At the r2SCAN+rVV10 level, the reaction Si3H8(g) → Si3H7* + H* (dissociative adsorption) at the two atoms of one dimer (bare Si and bare Si) on silicon (001)-2x1 passivated with hydrogen except at the sites involved (2.36 nm² cell) (remark: not checked against measurements) shows a reactant adsorption energy (negative if bound) of -0.62 eV and a reaction energy ΔEr with respect to the isolated reactants of -2.66 eV.
According to HSE06-D3(BJ)//r2SCAN+rVV10 with a CCSD(T) cluster correction, the etch step (*O)SiF3 + H2S(g) → *OH + SiF3(SH)(g) (H2S breaking the last Si-O back bond; once the site has reacted with 1 HF) on geminal-silanol-terminated α-quartz SiO2(0001) (9.7 OH nm⁻²) (1.44 nm² cell) (remark: not checked against measurements) has a reactant adsorption energy (negative if bound) of -0.44 eV, an E_rxn (non-interacting products minus non-interacting reactants) of 0.74 eV, a reaction energy ΔEr (free reactants to adsorbed products, desorption excluded) of 0.36 eV and an energy required to desorb the volatile reaction product of 0.38 eV.